DFT-r2SCAN run on LiSr2Pt4Si3 (P-4m2) finished: bare conduction-electron plasma energy E_p = 4.25 eV, minimum Drude plasma frequency over polarization directions = 3.33 eV, lowest plasmon frequency = 15.01 eV, plasmonic quality factor −ε_1/ε_2 at 633 nm = 0.71, solar absorptance α_s (opaque) = 39 %, luminous transmittance T_lum for a 10 nm thin film = 44 %
DFT-r2SCAN run on BaCaSn3 (Cmcm) finished: bare conduction-electron plasma energy E_p = 2.91 eV, minimum Drude plasma frequency over polarization directions = 1.77 eV, lowest plasmon frequency = 11.24 eV, plasmonic quality factor −ε_1/ε_2 at 633 nm = 0.00, solar absorptance α_s (opaque) = 53 %, luminous transmittance T_lum for a 10 nm thin film = 34 %
DFT-r2SCAN run on ScAl3 (P63/mmc) finished: bare conduction-electron plasma energy E_p = 4.33 eV, minimum Drude plasma frequency over polarization directions = 4.09 eV, lowest plasmon frequency = 15.55 eV, solar absorptance α_s (opaque) = 38 %, luminous transmittance T_lum for a 10 nm thin film = 14 %, spectral width of the indefinite-permittivity range = 0.00 eV
DFT-r2SCAN run on HfTi2Bi (P4/mmm) finished: bare conduction-electron plasma energy E_p = 2.44 eV, minimum Drude plasma frequency over polarization directions = 2.33 eV, lowest plasmon frequency = 17.83 eV, solar absorptance α_s (opaque) = 48 %, luminous transmittance T_lum for a 10 nm thin film = 20 %, spectral width of the indefinite-permittivity range = 0.00 eV
DFT-r2SCAN run on Ca4AgAl (P4/mmm) finished: bare conduction-electron plasma energy E_p = 4.27 eV, minimum Drude plasma frequency over polarization directions = 4.19 eV, lowest plasmon frequency = 10.12 eV, plasmonic quality factor −ε_1/ε_2 at 633 nm = 1.4, solar absorptance α_s (opaque) = 30 %, luminous transmittance T_lum for a 10 nm thin film = 56 %
DFT-r2SCAN run on Zr12Zn3In (P4/mmm) finished: bare conduction-electron plasma energy E_p = 3.23 eV, lowest plasmon frequency = 16.13 eV, plasmonic quality factor −ε_1/ε_2 at 633 nm = 0.24, solar absorptance α_s (opaque) = 37 %, luminous transmittance T_lum for a 10 nm thin film = 23 %, spectral width of the indefinite-permittivity range = 0.00 eV
DFT-r2SCAN run on CaZn7Al5 (Imm2) finished: bare conduction-electron plasma energy E_p = 5.59 eV, minimum Drude plasma frequency over polarization directions = 4.60 eV, lowest plasmon frequency = 13.31 eV, plasmonic quality factor −ε_1/ε_2 at 633 nm = 0.68, solar absorptance α_s (opaque) = 22 %, luminous transmittance T_lum for a 10 nm thin film = 10 %
DFT-r2SCAN run on TaRu5 (P-62m) finished: bare conduction-electron plasma energy E_p = 5.01 eV, minimum Drude plasma frequency over polarization directions = 4.84 eV, lowest plasmon frequency = 11.20 eV, plasmonic quality factor −ε_1/ε_2 at 633 nm = 0.25, solar absorptance α_s (opaque) = 28 %, luminous transmittance T_lum for a 10 nm thin film = 9 %
DFT-r2SCAN run on BaRuSi (P4/nmm) finished: bare conduction-electron plasma energy E_p = 1.85 eV, minimum Drude plasma frequency over polarization directions = 1.52 eV, lowest plasmon frequency = 10.36 eV, solar absorptance α_s (opaque) = 60 %, luminous transmittance T_lum for a 10 nm thin film = 47 %, spectral width of the indefinite-permittivity range = 0.00 eV
DFT-r2SCAN run on Y6GaS5 (C2/m) finished: bare conduction-electron plasma energy E_p = 4.32 eV, minimum Drude plasma frequency over polarization directions = 4.21 eV, lowest plasmon frequency = 17.34 eV, plasmonic quality factor −ε_1/ε_2 at 633 nm = 0.08, solar absorptance α_s (opaque) = 51 %, luminous transmittance T_lum for a 10 nm thin film = 51 %
DFT-r2SCAN run on NiPt (I4/mmm) finished: bare conduction-electron plasma energy E_p = 5.56 eV, minimum Drude plasma frequency over polarization directions = 4.87 eV, plasmonic quality factor −ε_1/ε_2 at 633 nm = 0.87, solar absorptance α_s (opaque) = 25 %, luminous transmittance T_lum for a 10 nm thin film = 20 %, mean imaginary dielectric constant ε₂ due to interband transitions at wavelengths of 800 to 2500 nm = 60
DFT-r2SCAN run on CaRhIrP2 (C2/m) finished: bare conduction-electron plasma energy E_p = 3.53 eV, minimum Drude plasma frequency over polarization directions = 2.17 eV, lowest plasmon frequency = 19.39 eV, solar absorptance α_s (opaque) = 52 %, luminous transmittance T_lum for a 10 nm thin film = 36 %, spectral width of the indefinite-permittivity range = 0.00 eV
DFT-r2SCAN run on YCoC2 (Cmcm) finished: bare conduction-electron plasma energy E_p = 1.93 eV, minimum Drude plasma frequency over polarization directions = 1.36 eV, lowest plasmon frequency = 14.87 eV, solar absorptance α_s (opaque) = 52 %, luminous transmittance T_lum for a 10 nm thin film = 28 %, spectral width of the indefinite-permittivity range = 0.00 eV
r2SCAN+rVV10 run on La8IrSe4S3 (R-3m) finished: bare conduction-electron plasma energy E_p = 1.85 eV, minimum Drude plasma frequency over polarization directions = 1.79 eV, lowest plasmon frequency = 11.48 eV, solar absorptance α_s (opaque) = 56 %, luminous transmittance T_lum for a 10 nm thin film = 70 %, spectral width of the indefinite-permittivity range = 0.00 eV
DFT-r2SCAN run on SrMgIn2Ga2 (P-3m1) finished: bare conduction-electron plasma energy E_p = 6.32 eV, minimum Drude plasma frequency over polarization directions = 4.64 eV, lowest plasmon frequency = 11.73 eV, plasmonic quality factor −ε_1/ε_2 at 633 nm = 0.55, solar absorptance α_s (opaque) = 29 %, luminous transmittance T_lum for a 10 nm thin film = 18 %
DFT-r2SCAN run on Sr2Cu3AlGe4 (P-4m2) finished: bare conduction-electron plasma energy E_p = 4.51 eV, minimum Drude plasma frequency over polarization directions = 2.44 eV, lowest plasmon frequency = 13.97 eV, solar absorptance α_s (opaque) = 46 %, luminous transmittance T_lum for a 10 nm thin film = 34 %, spectral width of the indefinite-permittivity range = 0.05 eV
DFT-r2SCAN run on Sc2InB2 (Cmmm) finished: bare conduction-electron plasma energy E_p = 4.17 eV, minimum Drude plasma frequency over polarization directions = 3.41 eV, lowest plasmon frequency = 16.17 eV, solar absorptance α_s (opaque) = 49 %, luminous transmittance T_lum for a 10 nm thin film = 34 %, spectral width of the indefinite-permittivity range = 0.00 eV
DFT-r2SCAN run on Sc3Pd2Pt (P-3m1) finished: bare conduction-electron plasma energy E_p = 5.42 eV, minimum Drude plasma frequency over polarization directions = 5.33 eV, lowest plasmon frequency = 10.88 eV, plasmonic quality factor −ε_1/ε_2 at 633 nm = 0.92, solar absorptance α_s (opaque) = 37 %, luminous transmittance T_lum for a 10 nm thin film = 57 %
DFT-r2SCAN run on Hf2N (R-3m) finished: bare conduction-electron plasma energy E_p = 3.76 eV, minimum Drude plasma frequency over polarization directions = 3.08 eV, lowest plasmon frequency = 8.61 eV, plasmonic quality factor −ε_1/ε_2 at 633 nm = 0.03, solar absorptance α_s (opaque) = 47 %, luminous transmittance T_lum for a 10 nm thin film = 29 %
DFT-r2SCAN run on ScMg2Cu9 (R-3m) finished: bare conduction-electron plasma energy E_p = 5.47 eV, minimum Drude plasma frequency over polarization directions = 4.59 eV, lowest plasmon frequency = 10.46 eV, plasmonic quality factor −ε_1/ε_2 at 633 nm = 1.0, solar absorptance α_s (opaque) = 23 %, luminous transmittance T_lum for a 10 nm thin film = 33 %
DFT-r2SCAN run on MgAgIn (I4mm) finished: bare conduction-electron plasma energy E_p = 7.11 eV, minimum Drude plasma frequency over polarization directions = 3.45 eV, lowest plasmon frequency = 10.23 eV, plasmonic quality factor −ε_1/ε_2 at 633 nm = 0.31, solar absorptance α_s (opaque) = 23 %, luminous transmittance T_lum for a 10 nm thin film = 13 %
DFT-r2SCAN run on Ca2IrCu (P4/mmm) finished: bare conduction-electron plasma energy E_p = 4.46 eV, minimum Drude plasma frequency over polarization directions = 4.34 eV, lowest plasmon frequency = 10.39 eV, plasmonic quality factor −ε_1/ε_2 at 633 nm = 1.1, solar absorptance α_s (opaque) = 33 %, luminous transmittance T_lum for a 10 nm thin film = 35 %
DFT-r2SCAN run on V3Ru3Rh2 (Pmmm) finished: bare conduction-electron plasma energy E_p = 5.53 eV, minimum Drude plasma frequency over polarization directions = 5.02 eV, lowest plasmon frequency = 9.98 eV, solar absorptance α_s (opaque) = 31 %, luminous transmittance T_lum for a 10 nm thin film = 8 %, spectral width of the indefinite-permittivity range = 0.00 eV
DFT-r2SCAN run on BaSr2CaAg (P4/mmm) finished: bare conduction-electron plasma energy E_p = 2.64 eV, lowest plasmon frequency = 4.14 eV, transparency bandwidth above the plasmon resonance = 0.00 eV, plasmonic quality factor −ε_1/ε_2 at 633 nm = 0.71, solar absorptance α_s (opaque) = 40 %, luminous transmittance T_lum for a 10 nm thin film = 51 %